DFT results

crystal  symmetry  theory  wavenumber of the lowest-lying optical phonon at the Brillouin zone centre (negative if imaginary) [1/cm]
Rb5H3Cl2  No. 12  PET-OMAD-S+D3(BJ) (machine-learned potential)  36.70
TaRh2Al  P4/mmm  GGA-PBEsol  133.7
ZrNb2WN4  No. 156  PET-OMAD-S (machine-learned potential)  97.68
Nb2ZnAl3  No. 194  PET-MAD-S 1.6 (machine-learned potential)  101.7